1. Mg3Mn2Si4O14 (C2/c): r2SCAN+U net magnetic moment μ 0.35 μB per atom
2. In2 Mn1 S2 Se2 (No. 5): r2SCAN+rVV10 net magnetic moment μ 0.00 μB per atom
3. Ba6 O8 Pu1 (No. 225): r²SCAN net magnetic moment μ 0.00 μB per atom
4. La4Zn3Si (P4/mmm): r²SCAN net magnetic moment μ 0.00 μB per atom
5. Co1 Cu1 Nb1 Rh1 (No. 216): r²SCAN net magnetic moment μ 0.00 μB per atom
6. F6 Hg3 Os1 (No. 12): r2SCAN+rVV10 net magnetic moment μ 0.00 μB per atom
7. Ca8 Ga2 Mg1 (No. 71): r²SCAN net magnetic moment μ 0.05 μB per atom
8. O4 Se4 Ti1 U4 (No. 12): r²SCAN net magnetic moment μ 0.92 μB per atom